Simulation summary

Cd₄SeS₃ (P-43m); PBE+D3; energy of mixing from CdSe and CdS in the F-43m structure: 4.338 meV/atom